Mg2LiSc3In2 (P-4m2) by MACE-MPA-0 (machine-learned potential) (remark: without LO-TO splitting) => ω_max(Γ) 287 1/cm
ScTiN2 (P4/mmm) by r²SCAN => bulk modulus B 251 GPa
Ge3Si3N8 (Pm), -2.25% uniaxial strain along [010] by PBEsol => CBM effective mass 0.39 m_e
orthorhombic KNbO3 by r²SCAN => calculated Eg (direct) 3.502 eV
ordered Ge0.25Si0.75O2 (P321), P321 order with 12% unlike pairs by PBEsol => ρ 2.400 g/cm3, mean NN distance 1.640 Å, a 5.099 Å, lattice constant c 17.51 Å
LaCo2GeSi (I4mm), -2.25% biaxial strain in the (110) plane by revPBE => near-Fermi-level density of states (DOS, window half-width ≈ 0.2 eV) 0.878 states/eV per atom
spinel HgCr2S4, +1.5% uniaxial strain along [001] by CHGNet 0.3.0 (machine-learned potential) => cell volume per atom 20 Å³/atom
LaPd2P2 (I4/mmm) by PET-OMat-S (machine-learned potential) => cell volume per atom 18 Å³/atom
Pb3Zn3TeS2Se3 (P31m), on the lattice of Hg3Zn3TeS2Se3 by HSE06@PBE => calculated Eg 1.2 eV
TiO2 (P6422) by HSE06 => calculated Eg (direct) 5.158 eV [experiment: TiO2 (anatase, I41/amd): smallest direct gap 3.5 eV]
CaCdZnSb2 (P3m1), -1% biaxial strain in the (0001) plane by PBEsol => strain energy per atom 1.892 meV atom⁻¹, mean biaxial stress (tension positive) -1.027 GPa, near-Fermi-level density of states (DOS, window half-width ≈ 0.2 eV) 0.034 states/eV per atom
CoCuNi (P3m1), on the lattice of CoPdNi by optB88-vdW => near-Fermi-level density of states (DOS, window half-width ≈ 0.2 eV) 1.222 states/eV per atom, average Fermi velocity 2.664 10⁵ m/s, spin polarization near EF -71.65 %, maximum spin magnetic moment on a single atom 1.669 μ_B
tetragonal CsO2, at 2 GPa by PBE => change in cell volume -8.542 %
NaAgSn (P63/mmc) by SevenNet-0 (machine-learned potential) (remark: without LO-TO splitting) => ω_max(Γ) 218 1/cm
TiN by r²SCAN => near-Fermi-level density of states (DOS, window half-width ≈ 0.2 eV) 0.411 states/eV per atom, average Fermi velocity 7.249 10⁵ m/s, VRH shear modulus G 201.8 GPa, VRH Young's modulus 494.6 GPa, elastic tensor component C11 621.5 GPa, elastic tensor component C12 139.6 GPa [experiment: shear modulus 173 GPa (Brillouin scattering), Young's modulus 440 GPa, C11 625 GPa (cubic), C12 171 GPa (cubic)]
AgAuS (Cmcm) by LDA (remark: without LO-TO splitting) => ω_max(Γ) 301 1/cm